## MgSe$_{2}$Zn (P-4m2), oxygen interstitial defect (O$_{i}$), atomically ordered alloy
r2SCAN+rVV10 results
Bader charge of the O atom (defect charge +1): -1.28 e
Bader charge of the O atom (defect charge 0): -1.32 e
Bader charge of the O atom (defect charge -2): -1.51 e